Compound	Symmetry	Case	Theory	Work function [eV]
Al8Cr4Tb	I4/mmm	(100) facet, Al-terminated, with Al and 4 Cr beneath	r²SCAN	4.6
Al4W	Cm	(001) facet, Al-terminated, with W beneath	r²SCAN	4.3
Sr10Bi4O3	I4/mmm	(001) surface, ending in SrBi over Sr2O	r2SCAN+rVV10	2.0
Mo3NbW4	Pmmm	(011) facet, WMo-terminated, with WMo and WMo beneath	r²SCAN	3.9